First-principles data

crystal & space group & method & mean electron mass [m_e] \\
\hline
ZnInGaTe2S2 & C2 & r2SCAN+rVV10 & 0.26 \\
Ca4Mn3AlO10 & Pm & r2SCAN+U & 0.64 \\
CsLuP2S6 & P-1 & r2SCAN+rVV10 & 0.91 \\
K4BiPu3S8 & R-3m & r2SCAN+rVV10 & 14.00 \\
Sm(CN2)Cl & P21/m & r2SCAN & 1.40 \\
C11H9N3O & P-1 & r2SCAN+rVV10 & 16.00 \\
CsHg3Br7 & C2/m & r2SCAN+rVV10 & 0.42 \\
SrPtRhO6 & P312 & r2SCAN & 16.00 \\
ordered Hf0.5Zr0.5Se2 & C2/m & r2SCAN+rVV10 & 0.44 \\
CsTaN2 & I-42d & r2SCAN & 0.52 \\
lead monoxide & Fmm2 & r2SCAN+rVV10 & 0.48 \\
YInTe2 & P3m1 & r2SCAN+rVV10 & 1.10 \\
Na3Sc2InSe6 & C2/m & r2SCAN & 0.71 \\
Li2FeV(PO4)2(OH)2 & P-1 & r2SCAN+U & 17.00 \\
LiO2 & P21/c & HSE06 & 2.80 \\
RbAgPtF6 & P312 & r2SCAN & 10.00 \\
SrY2Te4 & P2/m & r2SCAN+rVV10 & 0.40 \\
Cs2Ag2CaCl6 & C2/m & r2SCAN+rVV10 & 0.49 \\
LiCuMg2O4 & C2/c & r2SCAN & 0.85 \\
GdCrSO6 & P-31c & r2SCAN+U & 6.40 \\
CdTcO4 & C2/c & r2SCAN & 6.30 \\
BiCuF6 & Fm-3m & r2SCAN & 4.30 \\
Li4CaN2 & I41/amd & r2SCAN & 0.34 \\
BaNiS2 & Cmcm & r2SCAN & 0.68 \\